clean TiN(100), bis(ethylcyclopentadienyl)ruthenium adsorbed on a full inhibitor layer of benzenethiol (bound by PhSH → C6H5S* + ½ H2; 2.8 per nm²), 1.78 nm² cell / r2SCAN+rVV10 (remark: not checked against measurements) / molecular adsorption energy (negative if bound): -0.81 eV
O in place of N at the 180° domain wall on (10-10) in wurtzite GaN, the zigzag inversion boundary IDB*, charge +1, one defect per 99 Å² of wall, wall moving held flat / PBEsol on r2SCAN+rVV10 geometries (remark: not checked against measurements; the path didn't fully converge; uncorrected for its images' field, which can attract the wall) / barrier for the wall to step through the defect (easier direction): 2.992 eV / barrier for the wall to step through the defect (harder direction): 3.254 eV / highest overall climb for the wall to pass the defect (easier direction): 3.498 eV / highest overall climb for the wall to pass the defect (harder direction): 3.507 eV
Si–Ge bond cleavage in SiH2(OH)-GeH3 (a cluster model of SiGe) by HF2⁻ in aqueous solution, 3 further explicit waters, etchant at 1 mol/L, associative path / LC-ωPBE-D3(BJ)/SMD//B3LYP-D4 (remark: this method missed its lab check; the change with temperature is unreliable; ωB97M-V's barriers for Ge and SiGe are far above those from measured etch rates) / log10 of the Eyring rate per bond in s⁻¹ (80 °C, 1 mol/L of etchant): 1.2
amorphous indium gallium zinc oxide with an atomic ratio of In:Ga:Zn = 1:3:6, Zn atom (bonded to 4 O; 3.97 Å from the defect) at an O vacancy holding one H (charge +1; as H on metal; the missing O was bonded to 1 Ga and 3 Zn; nearest metals Ga at 1.7 Å, Zn at 2.1 Å, Zn at 2.4 Å, Zn at 2.8 Å and Zn at 3.3 Å) / r²SCAN (remark: not checked against measurements; a learned potential made the glass; without the cell's charged background, about 0.2 eV higher per unit of positive charge; with the core hole its sign may differ) / initial-state Zn 1s binding-energy shift (relative to its element's mean in the defect-free film): 0.36 eV / initial-state Zn 1s binding-energy shift (relative to the same atom without the defect): -0.01 eV